r2SCAN predicts that orthorhombic CsGeH3 (space group Pnma, orthorhombic) has an energy above hull of 0.0 meV/atom, a cohesive energy of 2.53 eV/atom and a density of 3.19 g/cm³.